DFT results

In$_{5}$N$_{2}$As$_{2}$Sb (No. 8), neutral nitrogen-site vacancy (site 1 of 2), 30 atoms/cell
functional: r²SCAN
DOS within ~0.4 eV of E$_{F}$: 0.220 states/eV per atom

Y2NiAl8 (P4/mmm), neutral Al vacancy (site 3 of 3), 33-atom cell
functional: HSE
DOS within ~0.4 eV of E$_{F}$: 0.263 states/eV per atom

Zr8ZnN4 (P-1)
functional: HSE
DOS within ~0.4 eV of E$_{F}$: 0.420 states/eV per atom

BaAuIn2Ge (I4mm), Cd substituting for In, 1 in 10
functional: GGA-PBEsol
DOS within ~0.4 eV of E$_{F}$: 0.367 states/eV per atom

MgRuCoSi (F-43m)
functional: SOGGA
DOS within ~0.4 eV of E$_{F}$: 0.677 states/eV per atom

ScNiSn (No. 189), neutral tin-site vacancy, 27 atoms/cell
functional: r²SCAN+rVV10
DOS within ~0.4 eV of E$_{F}$: 0.465 states/eV per atom

Ru$_{2}$B$_{3}$ (No. 194), palladium-for-ruthenium substitution, dopant: Pd, 25%
functional: r²SCAN+rVV10
DOS within ~0.4 eV of E$_{F}$: 0.280 states/eV per atom

Pt$_{2}$Al$_{3}$ (No. 164), indium-for-aluminum substitution (6-fold site), 1 out of 27
functional: BLYP
DOS within ~0.4 eV of E$_{F}$: 0.192 states/eV per atom

Hf5Si3 (P63/mcm), Mg substituting for Hf (15-fold site), 1 in 20
functional: r²SCAN
DOS within ~0.4 eV of E$_{F}$: 0.444 states/eV per atom

SrGaSi (I41md), Ba substituting for Sr, 1 in 10
functional: r²SCAN+SOC
DOS within ~0.4 eV of E$_{F}$: 0.402 states/eV per atom

Ga$_{6}$NSb$_{2}$PAs$_{2}$ (No. 6)
functional: GGA-PBEsol
DOS within ~0.4 eV of E$_{F}$: 0.153 states/eV per atom

RhPd3Te6 (R3)
functional: TM
DOS within ~0.4 eV of E$_{F}$: 0.545 states/eV per atom

AuCu$_{5}$Sn$_{6}$ (No. 162)
functional: HISS
DOS within ~0.4 eV of E$_{F}$: 0.262 states/eV per atom

Ti$_{3}$Pd$_{5}$ (No. 123)
functional: r²SCAN+rVV10
DOS within ~0.4 eV of E$_{F}$: 0.689 states/eV per atom

Hf$_{3}$Rh$_{4}$In (No. 166)
functional: r²SCAN
DOS within ~0.4 eV of E$_{F}$: 0.653 states/eV per atom

Pd$_{6}$Ag$_{2}$Cu$_{3}$ (No. 166), platinum-for-palladium substitution (next to 6 Cu and 6 Pd), dopant: Pt, 16.7%
functional: r²SCAN
DOS within ~0.4 eV of E$_{F}$: 0.679 states/eV per atom

Nb$_{2}$TiSiC$_{4}$ (No. 156)
functional: HSE
DOS within ~0.4 eV of E$_{F}$: 0.308 states/eV per atom

Mg$_{4}$PdAg$_{2}$ (No. 166), platinum-for-silver substitution, 1 out of 8
functional: rev-vdW-DF2
DOS within ~0.4 eV of E$_{F}$: 0.327 states/eV per atom

TiMn$_{2}$ (No. 227)
functional: r²SCAN
remark: doubtful
DOS within ~0.4 eV of E$_{F}$: 0.740 states/eV per atom
electron spin polarization in an energy window around E$_{F}$: 51.90 %
maximum site-projected spin moment: 1.790 Bohr magnetons

Ti$_{2}$TaMo$_{3}$ (No. 156)
functional: TASK
DOS within ~0.4 eV of E$_{F}$: 0.886 states/eV per atom

Ca2PtPd3Si4 (P-4m2), neutral Ca-on-Pd antisite (4-fold site), 40-atom cell
functional: HSE
DOS within ~0.4 eV of E$_{F}$: 0.336 states/eV per atom

Mg$_{7}$Ga$_{4}$ (No. 187), silicon-for-gallium substitution (11-fold site), 1 out of 12
functional: GGA-PBEsol
DOS within ~0.4 eV of E$_{F}$: 0.314 states/eV per atom

La$_{3}$Ir$_{3}$Ga$_{2}$ (No. 63)
functional: r²SCAN+D3(BJ)
DOS within ~0.4 eV of E$_{F}$: 0.621 states/eV per atom

CoPt$_{4}$ (No. 139), copper-for-cobalt substitution, 1 out of 5
functional: GGA-PBEsol
DOS within ~0.4 eV of E$_{F}$: 1.254 states/eV per atom
electron spin polarization in an energy window around E$_{F}$: -14.91 %
total spin magnetic moment of the cell: 12.25 Bohr magnetons
maximum site-projected spin moment: 1.986 Bohr magnetons

BaCa4Zn (P4/mmm)
functional: WC
DOS within ~0.4 eV of E$_{F}$: 1.191 states/eV per atom

SnPt$_{7}$Al$_{4}$ (No. 8), two dopants in close proximity
functional: r²SCAN+SOC
DOS within ~0.4 eV of E$_{F}$: 0.305 states/eV per atom

La$_{2}$RuIrP$_{2}$O$_{2}$ (No. 115), neutral ruthenium-on-iridium antisite, 32 atoms/cell
functional: BEEF-vdW
DOS within ~0.4 eV of E$_{F}$: 0.156 states/eV per atom

Pd6AuSn12 (R-3)
functional: GGA-PBEsol
remark: doubtful
DOS within ~0.4 eV of E$_{F}$: 0.476 states/eV per atom

Co7Al (Fm-3m)
functional: DFT-LDA
DOS within ~0.4 eV of E$_{F}$: 1.514 states/eV per atom
electron spin polarization in an energy window around E$_{F}$: -44.07 %
maximum site-projected spin moment: 1.364 Bohr magnetons

ordered YCuGe$_{0.5}$Sn$_{0.5}$ (No. 156)
functional: r²SCAN+SOC
remark: doubtful
DOS within ~0.4 eV of E$_{F}$: 0.181 states/eV per atom

YHf$_{2}$N$_{3}$ (No. 12), boron-for-nitrogen substitution (site 1 of 2), 1 out of 15
functional: GGA-PBEsol
DOS within ~0.4 eV of E$_{F}$: 0.222 states/eV per atom

ordered NbWS$_{3.5}$Te$_{0.5}$ (No. 8), tantalum-for-niobium substitution (6-fold site), 1 out of 8
functional: GFN1-xTB (tight binding)
DOS within ~0.4 eV of E$_{F}$: 0.771 states/eV per atom